Simulation summary

formula & case & method & remark & mean ICOHP of the intact back bonds to O before the modification (surface Mg bonded to 1 Cl of the added atoms) [eV] & mean ICOHP of the intact back bonds to O after the modification (surface Mg bonded to 1 Cl of the added atoms) [eV] \\
\hline
surface formed by adsorbing 4.4 HCl per nm² on hydroxylated MgO(111) with 13.1 bridging OH groups per nm² & 0.92 nm² slab cell & r²SCAN+rVV10 & a rebuilt layer, which a real surface needn't reach; from a provisional projection & -1.42 & -1.43 \\